First-principles data

Compound  Symmetry  Case  Method  Remark  Surface energy γ [J/m2]
(10-13)-oriented C14 ZrAl2 surface  -  -  r2SCAN meta-GGA  -  1.83
(10-12)-oriented hexagonal W2N3 surface  P6_3/mcm  -  r2SCAN meta-GGA  -  2.40
(10-10)-oriented hexagonal Ta4CN3 surface  P6_3/mmc  -  r2SCAN meta-GGA  -  2.92
(103)-oriented tetragonal Ba2FeTiO6 surface  I4/mmm  -  r2SCAN meta-GGA  -  1.17
(001)-oriented tetragonal HfZrCN surface  P4/mmm  -  r2SCAN meta-GGA  -  1.70
(10-14)-oriented rhombohedral NaGaO2 surface  R-3m  -  r²SCAN+rVV10  -  0.90
(11-21)-oriented hexagonal LaScGe surface  P-62m  -  r2SCAN meta-GGA  -  1.05
GeSeS  Pc  (100) surface  r²SCAN+D4  -  0.11
(11-22)-oriented A-La2O3 surface  -  -  r²SCAN+rVV10  -  1.21
K2NbO3Cl  I4mm  (110) surface  r2SCAN meta-GGA  -  0.56
(010)-oriented orthorhombic La6Rh5 surface  Pnnm  -  r2SCAN meta-GGA  -  0.97
(121)-oriented distorted perovskite SrHfS3 surface  -  -  r2SCAN meta-GGA  -  0.70
(01-15)-oriented rhombohedral Cd3(BO3)2 surface  R-3c  -  r2SCAN meta-GGA  -  0.60
(01-15)-oriented rhombohedral TiTaN3 surface  R3c  -  r2SCAN meta-GGA  -  1.70
(01-12)-oriented rhombohedral MnFe3Si4 surface  R3  -  r2SCAN meta-GGA  -  1.91
Ti4CuAu3  Pmm2  (120) surface  DFT (PBEsol)  -  1.91
(110)-oriented tetragonal Na3Ba4AgTe4F4 surface  P-42m  -  r²SCAN+rVV10  -  0.67
(0001)-oriented trigonal KCdZn2(BO3)2F surface  P-31c  alternative termination  r2SCAN meta-GGA  -  0.46
K2PtTe3  C2/m  (33-1) surface  r²SCAN+rVV10  perhaps lowered by a distortion  0.33
(100)-oriented monoclinic Bi2OF4 surface  C2/c  -  r²SCAN+rVV10  -  0.49
Ti3O5  C2/m  (100) surface  r2SCAN meta-GGA  -  0.89
(111)-oriented cubic Cs4Na2Gd2H3F9 surface  Pm-3m  -  r2SCAN meta-GGA  -  0.38
(100)-oriented monoclinic VReSi4 surface  P2_1/m  -  r2SCAN meta-GGA  -  2.21
(10-12)-oriented trigonal LiPtSb2 surface  P-3m1  -  r2SCAN meta-GGA  -  0.64